Computed values

crystal; space group; system; functional; remark; result
gaseous ZrMe; -; name: methylzirconium; PBE0-D3(BJ)//ωB97X-D3(BJ); "not checked against measurements; a ground state's spin is unsure"; "vertical IP 6.10 eV; ionization energy (adiabatic) 6.08 eV; EA_vert 0.65 eV; EA_adiab 0.70 eV"
SiC; F-43m; S on Si's site at the coherent twin boundary on (111), a rotation twin, charge 0; DFT-r2SCAN; "not checked against measurements; a lower structure may be missing"; "E_seg at the site nearest the fault plane, negative for binding 0.104 eV; E_seg at the most stable site near the fault, negative for binding 0.010 eV; change in fault energy per 1% of sites, estimated for a dilute random solid solution 4.1 mJ/m²"
bare WC(0001), ending in W; -; "reaction Ru(EtCp)2 → C14H17Ru* + H* (by C-H scission; Ru(EtCp)2 = bis(ethylcyclopentadienyl)ruthenium), 0.88 nm² periodic slab model"; rev-vdW-DF2//r²SCAN+rVV10; "r2SCAN+rVV10 missed its lab check on barriers; crowded by its periodic images"; transition-state energy relative to the separated reactants -2.47 eV
shorted metal-ferroelectric-metal structure of Pca2_1 HfO2(001) with Al(111) as top and bottom electrodes; -; thickness 8 cation planes, fcc-Al strained in plane to the ferroelectric, atomically sharp interfaces, monodomain, polarization with respect to the cubic fluorite phase; r²SCAN+rVV10; not checked against measurements; average out-of-plane polar displacement of cations relative to anions in the bulk 0.29 Å
Sc-doped m-Hf0.5Zr0.5O2 (space group P21/c), 6.25 cat.% Sc, with 1.56% compensating and 1.56% uncompensated vacancies on the O sites; -; 0 GPa, Hf15Zr15Sc2O62 quasirandom supercell, single configuration; r²SCAN+rVV10; -; "density ρ 7.693 g/cc; effective IR-active phonon frequency 350 cm⁻¹"
the aqueous conversion of [Co(NO2)(H2O)4]⁺ (distorted octahedral, quartet, ligand bound by 2 O) to [Co(NO2)(H2O)5]⁺ (octahedral, quartet, ligand bound by 1 N); -; "balanced by liquid water; ligand, in any protonation state: nitrite"; r²SCAN-D4/SMD//B3LYP-D4 with no outer waters; not checked against measurements; standard Gibbs free energy change at 25 °C 2.0 kJ mol⁻¹
one HCl molecule + free-standing holey graphene (ten-atom vacancy of two fused rings, 8 rim atoms each decorated with a single H); -; -; r²SCAN+rVV10; r2SCAN+rVV10 missed its lab check on the few such cases measured; "saddle-point energy for passage through the sheet, referenced to the gas phase 0.189 eV; Ead at the equilibrium physisorption distance (negative means bound) -0.261 eV; penetration barrier relative to the physisorption minimum 0.45 eV"
bixbyite indium oxide; -; complex formed by a Mg atom occupying an In lattice site and a F atom occupying an O lattice site, most favourable atomic arrangement for each defect charge; DFT-HSE06; not checked against measurements; "hydrostatic strain-induced shift in formation energy for charge state q = 0 at ΔV/V = -1.5% -56 meV; hydrostatic strain-induced shift in formation energy for charge state q = 0 at ΔV/V = +1.5% 47 meV; strain-induced change in formation energy of the defect in charge state 0, most favourable orientation, (001) biaxial strain of -2% -92 meV; strain-induced change in formation energy of the defect in charge state 0, most favourable orientation, (001) biaxial strain of +2% 39 meV; formation energy at -1% strain under [110] uniaxial stress relative to the unstrained crystal, charge state 0, energetically most favourable orientation -24 meV; formation energy at +1% strain under [110] uniaxial stress relative to the unstrained crystal, charge state 0, energetically most favourable orientation 3 meV"
Mn cluster (n = 4) deposited on α-cristobalite SiO2(101) with 4.9 Q³ (single) silanols per nm²; -; unreacted adsorbed state; HSE06+D3(BJ)//r²SCAN+rVV10; "the same calculation in r2SCAN+rVV10 missed its lab check; rests on an intact structure that is metastable against reacting with the surface; the program warned about an electronic state; its magnetic state differs between methods"; energy of the heaped or upright form less the flat-lying form -0.89 eV
the gas-phase dissociative ionization e⁻ + InF3(thf) → InF2(thf)⁺ + F + 2 e⁻; -; thf: tetrahydrofuran; ωB97M-V//ωB97X-D3(BJ); not checked against measurements; 0 K thermochemical limit for the reaction 11.96 eV
the gas-phase ion-pair formation e⁻ + MoOCl(OtBu) → MoO(OtBu)⁺ + Cl⁻ + e⁻; -; -; PBE0-D3(BJ)//ωB97X-D3(BJ); not checked against measurements; 0 K thermochemical limit for the reaction 8.26 eV
zirconium monovacancy on the mixed silicon–zirconium termination of CrB-type ZrSi(001); -; ideal bulk-truncated surface; RPBE + transition-state theory with r²SCAN vibrations; "the same calculation in r2SCAN missed its lab check on pure metals' adatoms; a lower path may exist; uses lower magnetic states in which it wasn't relaxed; this ideal face wouldn't be stable in equilibrium"; "log10 of the defect diffusion coefficient in cm²/s at 300 °C perpendicular to [100] -32.5; log10(δD_s / cm³ s⁻¹) at 100 °C across [100], stoichiometric crystal -64.8; log10(δD_s / cm³ s⁻¹) at 300 °C across [100], stoichiometric crystal -45.0; log10(δD_s / cm³ s⁻¹) at 400 °C across [100], stoichiometric crystal -39.5"
α-Al2O3 (surface orientation (0001), no adsorbates); -; ordered monolayer of the thiol C12H23F3S (R-SH → RS* + H*, R = 12,12,12-trifluorododecyl, H* on a surface anion); r²SCAN+rVV10 on rev-vdW-DF2 geometries; "this kind of calculation missed its lab check; at one density or more, includes a rearrangement of the surface; at one density or more, a surface atom has sunk, which raises the work function, and another form may be as low"; grafting density giving the lowest per-molecule energy (of 2.56, 3.41 and 3.83) 3.41 molecules/nm²
gas-phase dissociative ionization e⁻ + c-C4H8 → C4H7 (SMILES [CH]1CCC1) + H⁺ + 2 e⁻; -; parent molecule: cyclobutane; B2GP-PLYP-D3(BJ)//ωB97X-D3(BJ); this method's mean absolute error is over its lab check's limit; 0 K thermochemical limit for the reaction 17.70 eV
anatase TiO2; I41/amd; Cu on Ti's site, charge -2, spin 1/2, about C2v symmetry, nucleus: Ti with 6 O at 1.83 to 2.02 Å, 2.99 Å from the atom with the most spin, mean of 4 alike; PBEsol on HSE06 geometries; hardly checked against measurements for such a metal; "⁴⁷Ti Fermi contact term a_iso 0.51 MHz; dipolar hyperfine constant T for ⁴⁷Ti (A∥ = a_iso + 2T) -0.15 MHz"
gaseous IrS3; -; name: iridium trisulfide; binary-encounter-Bethe (BEB) theory on Hartree-Fock orbitals with an ωB97M-V threshold; "not checked against measurements; its ionization threshold is unsure; Hartree-Fock's electronic state may differ from DFT's; spin-contaminated"; "peak electron-impact TICS 14.9 Å²; electron ionization (EI) cross-section peak energy 66 eV"
ZrO2 (polar orthorhombic Pca2₁) doped with Fe on 18.8% of the cation sublattice and charge-balanced by vacancies on 4.69% of O sites; -; 0 GPa, Zr26Fe6O61 quasirandom supercell, single configuration; DFT-HSE06; -; "mean static dielectric constant at fixed strain 27.5; clamped static relative permittivity along a (long axis) 21.3; strain-clamped static dielectric constant εbb 27.2; polar-axis (c) static dielectric constant, strain-clamped 33.9"
ZrO2 (polar orthorhombic Pca2₁) doped with Er on 6.25% of the cation sublattice and charge-balanced by vacancies on 1.56% of O sites; -; cell and ions relaxed to zero stress, single Zr30Er2O63 SQS cell, single-domain state, 1 along the long axis, 3 along P measured from the fluorite phase; r²SCAN+rVV10; -; "clamped-ion contribution to the piezoelectric constant e33 0.61 C/m2; ionic contribution to the piezoelectric coefficient e33 -2.11 C/m2; C33 at fixed internal atomic coordinates 417 GPa"
interstitial H in amorphous In-Ga-Zn oxide (In:Ga:Zn = 2:2:1); -; mean over 3 sites with 2 In + 1 Ga around the hydroxyl's O; DFT-HSE06; "a learned potential made the glass; not checked against measurements"; lowest single-hop barrier for proton transfer to another O, charge +1 0.42 eV
gaseous SnFI2; -; name: fluorodiiodotin; r²SCAN-D4//ωB97X-D3(BJ); not checked against measurements; "vertical IP 8.79 eV; ionization energy (adiabatic) 8.27 eV; EA_adiab 3.82 eV"
elementary step Ir(CH2CHCH2)2* → Ir(CH2CHCH2)(CH2CHCH)* + H* at the Al/Ir-terminated (110) surface of IrAl; -; -; rev-vdW-DF2; "this method puts whole depositions too far uphill; a bond is so stretched that an adsorbate may be little more than its pieces"; ΔE of reaction with adsorbates at infinite separation -0.97 eV
reaction HI* → H* + I* on Sc/Si-terminated ScSi(010) (axes c < a < b); -; -; harmonic transition-state theory on optB88-vdW//rev-vdW-DF2; "the same calculation in rev-vdW-DF2 missed its lab check on barriers; the saddle is mainly another motion than the bond's breaking"; "decadic logarithm of the forward rate coefficient in s⁻¹ at 200 °C 12.0; decadic logarithm of the forward rate coefficient in s⁻¹ at 300 °C 12.1; decadic logarithm of the forward rate coefficient in s⁻¹ at 400 °C 12.2; log10 of the reaction probability per gas-surface collision at 300 °C 0.0"
bare Ru(0001) surface; -; "reaction Ru(EtCp)2 → C14H17Ru* + H* (by C-H scission; Ru(EtCp)2 = bis(ethylcyclopentadienyl)ruthenium) at a full inhibitor layer of N,N-dimethylaniline (bound by PhNMe2 → C8H10N* + ½ H2; 1.9 per nm²), less one molecule per cell,, 1.57 nm² supercell, gas pressure 10 Pa"; transition-state theory on optB88-vdW//r²SCAN+rVV10; "not checked against measurements; from a constrained structure, not a true saddle; with estimated vibrations"; "base-10 logarithm of the reverse rate coefficient in s⁻¹ at 250 °C 7.2; log10 γ (γ = reaction probability per collision) at 250 °C 0.0"
self-trapped holes (a peroxide at charge +2) in amorphous Ga-Zn oxide (Ga:Zn = 5:1); -; on atoms within a few Å of an O site at the top of the valence band, originally bonded to Zn at 1.89 Å, Ga at 1.90 Å, Zn at 1.95 Å; DFT-r2SCAN; "a learned potential made the glass; not checked against measurements, and a related check on crystals missed; a single hole may be bound too weakly; one site in one model; the holes would rather be in the valence band"; defect correlation energy U_eff -0.06 eV